[r2SCAN] RuPtNi2Si8 (space group P-1), Li substituting for Ni, 1 in 6: unit-cell edge length a = 3.974 Å, lattice parameter b = 6.806 Å, unit-cell parameter c = 6.735 Å, average bond length at the dopant site (8 nearest neighbors) = 2.506 Å, ΔV_atom/V_atom = 1.567 %